First-principles data

Q: What does r²SCAN ΔSCF give for a Zn atom (neighbours O at 1.88, 1.88 and 2.00 Å; nearest metal Ga at 3.11 Å; 2.64 Å from the defect) at interstitial H (charge +1; as a hydroxyl; nearest metals Zn at 2.6 Å, In at 2.6 Å, In at 2.7 Å, Ga at 3.4 Å and Ga at 3.4 Å) in melt-quenched amorphous InGaZnO4 (quench rate 270 K/ps) (remark: not checked against measurements; a learned potential made the glass; without the cell's charged background, about 0.2 eV higher per unit of positive charge)?
A: The core-level Zn 2p binding-energy shift (relative to its element's mean in the defect-free film) is 0.51 eV.